Simulation summary

| Crystal | Case | Theory | Remark | Fermi energy above the conduction band edge for jellium doping of the pure host to the same electron density [eV] |
|---|---|---|---|---|
| SiGe (F-43m) with Sb replacing 1.56% of the Si atoms (3.7×10²⁰ cm⁻³) | neutral dopants arranged periodically in an ordered alloy, fixed undoped r2SCAN cell, without spin-orbit interaction | DFT-r2SCAN | not checked against measurements | 0.150 |